Calculated properties

r2SCAN+U+rVV10 predicts that rhombohedral Br$_{8}$Mg$_{3}$V [No. 166] has an electron mass (in the ab plane) of 2.0 m_e and an electron mass (along c) of 2.6 m_e.

r2SCAN gives monoclinic BiK$_{3}$O$_{6}$Sr$_{2}$ [No. 12] an electron mass (at 4° from a) of 0.55 m_e, an electron mass (along b) of 0.58 m_e and an electron mass (at 4° from the normal to the ab plane) of 0.62 m_e.

r2SCAN predicts that As6O13 [P21/m] has an electron mass (at 4° from [101]) of 0.37 m_e, an electron mass (along b) of 0.39 m_e and an electron mass (at 15° from [10−1]) of 0.42 m_e.

r2SCAN gives tetragonal C$_{2}$N$_{10}$Sr$_{11}$ [No. 136] an electron mass (in the ab plane) of 0.46 m_e and an electron mass (along c) of 0.55 m_e.

r2SCAN+rVV10 predicts that rhombohedral Cl$_{6}$Cu$_{2}$KTl [No. 148] has an electron mass (in the ab plane) of 0.27 m_e and an electron mass (along c) of 1.8 m_e.

r2SCAN predicts that tetragonal HgK$_{2}$O$_{2}$ [No. 139] has an electron mass (in the ab plane) of 0.70 m_e and an electron mass (along c) of 12 m_e.

r2SCAN+rVV10 predicts that Ca4AsS2Br [I4/mmm] has an electron mass (in the ab plane) of 0.32 m_e and an electron mass (along c) of 0.76 m_e.

r2SCAN+rVV10 gives Cs2K2TiO4 [I-42m] an electron mass (in the ab plane) of 0.57 m_e and an electron mass (along c) of 0.60 m_e.

r2SCAN+rVV10 predicts that rhombohedral O$_{2}$RaTl$_{2}$ [No. 166] has an electron mass (in the ab plane) of 0.30 m_e and an electron mass (along c) of 0.15 m_e.

r2SCAN gives tetragonal Ce$_{2}$MnRaS$_{5}$ [No. 140] an electron mass (in the ab plane) of 1.0 m_e and an electron mass (along c) of 2.2 m_e.

r2SCAN+rVV10 predicts that triclinic C$_{10}$H$_{30}$N$_{4}$NiO$_{6}$ [No. 2] has an electron mass (at 9° from [10−1]) of 18 m_e.

r2SCAN+U+rVV10 predicts that monoclinic CdCl$_{6}$InV [No. 5] has an electron mass (at 8° from [101]) of 0.93 m_e, an electron mass (at 8° from [10−1]) of 4.7 m_e and an electron mass (along b) of 5.5 m_e.